compound  symmetry  case  theory  remark  result  experiment
CaIn5O8  F-43m  Zn substituting for In (4-fold site), 1 in 20  DFT-LDA  doubtful: the k-mesh, or the interpolation on it, may be too coarse  electronic density of states near the Fermi level (within about 0.4 eV) 0.082 states/eV per atom  -
copper silver cadmium iodide (Cu3AgCd2I8)  C2  -  PET-OMat-S (machine-learned potential)  -  arithmetic mean of the Voigt and Reuss shear moduli 7.54 GPa; Young's modulus (Voigt–Reuss–Hill average) 19.44 GPa; highest Γ-point phonon frequency of the simulation cell 137.1 1/cm; ΔH_mix relative to Ag2CdI4 (I-42m) and Cu2CdI4 (I-42m) 3.017 meV per atom; Poisson's ratio (Voigt–Reuss–Hill average) 0.288; longitudinal wave velocity of the polycrystalline aggregate 2.225 km s⁻¹  -
K2MgCoH6  P-3  neutral H interstitial, 30-atom cell  HSE06 hybrid DFT  -  electronic density of states near the Fermi level (within about 0.4 eV) 0.160 states/eV per atom  -
cubic copper nitride  -  As_Cu, 8.33% As  DFT (PBEsol)  -  computed E_LUMO − E_HOMO 0.000 eV  -
silver carbonate  P-6  Al_C (site 1 of 3), 1 in 6  r2SCAN meta-GGA  -  computed largest gap near EF 0.593 eV; computed E_LUMO − E_HOMO 0.000 eV  undoped Ag2CO3 (monoclinic, P21/m): band gap 2.5 eV
KCrO2  P63/mmc  (11-20) surface, 6.1 Å film  r2SCAN+rVV10  not the ground state  net magnetization 0.75 Bohr magnetons per atom  -
intermetallic Hf4RhPd  Cmmm  -  HSE06 hybrid DFT  -  computed Eg 0.00 eV  -
hafnium telluride (Hf5Te4)  I4/m  I_Te, 1 in 12  optPBE-vdW  -  ΔE_sub 0.75 eV  -
intermetallic Y2ZrPd9  P4/mmm  In_Pd (site 4 of 4), 1 in 18  DFT (PBEsol)  -  electronic density of states near the Fermi level (within about 0.4 eV) 0.183 states/eV per atom  -
iridium gallium oxide (IrGa2O6)  -  thin (010)-oriented layer, about 10 Å thick (on the ordered crystal's own axes)  r2SCAN meta-GGA  -  electronic density of states near the Fermi level (within about 0.2 eV) 0.479 states/eV per atom  -
thallium copper bismuth chloride (TlCuBiCl6)  C2  (100) surface plane, 10.4 Å film  GAM  doubtful: it includes the strain energy of another functional's geometry  surface formation energy 0.17 J/m²  -
intermetallic BaPd2Au  R-3m  -  LDA (VWN)  -  electronic density of states near the Fermi level (within about 0.2 eV) 0.385 states/eV per atom; mean Fermi velocity ⟨vF⟩ 7.459 10⁵ m/s  -